When cubic MgAu₂Al in Fm3̄m, no. 225 is calculated with HSE06, the mean atomic volume is 17 A^3/atom.